First-principles data

formula, symmetry, system, functional, remark, result
GaN (gallium nitride), -, "(Mn_Ga + Vac_Ga) complex, charge +2, spin 5/2, about Cs symmetry, nucleus: Ga with 4 N at 1.93 to 1.94 Å, 5.57 Å from the atom with the most spin, mean of 2 alike", r²SCAN on HSE06 geometries, a state with opposed spins is lower; the ground state is unsure, ⁶⁹Ga nuclear quadrupole coupling eQV_zz/h 11.2 MHz; N↑ − N↓ in the atom's Voronoi cell -0.006 electrons
β-gallium oxide, C2/m, "(Ca_Ga + Liᵢ) complex, charge +1, spin 1/2, on the Ga site with 6 O at a mean 2.00 Å, about C1 symmetry, nucleus: Ga with 6 O at 1.94 to 2.07 Å, 2.07 Å from the atom with the most spin", DD-PBE0 on HSE06 geometries, -, ⁶⁹Ga nuclear quadrupole coupling eQV_zz/h 17.1 MHz; N↑ − N↓ in the atom's Voronoi cell -0.005 electrons
alpha-alumina, R3̄c, "(Ga_Al + Y_Al) complex, charge -1, spin 1/2, about C1 symmetry, nucleus: Ga with 4 O at 1.88 to 2.23 Å, part of the defect and with the most spin", PBEsol on HSE06 geometries, "this charge is never the stable one; the sign means little, as η is near 1", ⁶⁹Ga nuclear quadrupole coupling eQV_zz/h 25.9 MHz
4H-silicon carbide, -, "(Be_Si + Ga_Si) complex, 4H polytype, charge 0, spin 1/2, on the hexagonal site of Si and the hexagonal site of Si, about C1 symmetry, nucleus: Ga with 4 C at 1.97 to 2.09 Å, part of the defect, 3.57 Å from the atom with the most spin", r²SCAN on HSE06 geometries, not fully relaxed; probably depends on the cell's size, ⁶⁹Ga nuclear quadrupole coupling eQV_zz/h 34.2 MHz; N↑ − N↓ in the atom's Voronoi cell 0.004 electrons
InGaZnO4, P2/m, "W on In's site next to Zn on Ga's site, Ga and Zn ordered in rows, charge +1, spin 1/2, on the In site with 6 O at a mean 2.19 Å, about C1 symmetry, nucleus: Ga with 5 O at 1.84 to 2.12 Å, 3.63 Å from the atom with the most spin", PBEsol on HSE06 geometries, -, ⁶⁹Ga nuclear quadrupole coupling eQV_zz/h 26.2 MHz; N↑ − N↓ in the atom's Voronoi cell 0.003 electrons
HfZrO₄ (HZO), Pc, "(Ga_Hf + Ti_Hf) complex, polar orthorhombic phase, Hf and Zr in alternate (001) planes, charge 0, spin 1/2, about C1 symmetry, nucleus: Ga with 4 O at 1.90 to 1.97 Å, part of the defect, 2.81 Å from the atom with the most spin", HSE06, "a lower, rearranged state exists", ⁶⁹Ga nuclear quadrupole coupling eQV_zz/h 23.0 MHz; quadrupolar asymmetry parameter ηQ 0.36; N↑ − N↓ in the atom's Voronoi cell 0.000 electrons; l = 0 projected spin population in the atom's PAW sphere -0.001 electrons; p contribution to the site's PAW-sphere spin magnetisation -0.001 electrons
wurtzite AlN, P63mc, "Ga on Al's site next to Zn on Al's site, charge +1, spin 1, about Cs symmetry, nucleus: Ga with 4 N at 1.92 to 1.98 Å, part of the defect, 4.93 Å from the atom with the most spin", HSE06, -, ⁶⁹Ga nuclear quadrupole coupling eQV_zz/h 20.6 MHz; quadrupolar asymmetry parameter ηQ 0.00; N↑ − N↓ in the atom's Voronoi cell -0.002 electrons; l = 0 projected spin population in the atom's PAW sphere -0.005 electrons; p contribution to the site's PAW-sphere spin magnetisation -0.004 electrons; d-orbital spin population in the atom's PAW sphere 0.009 electrons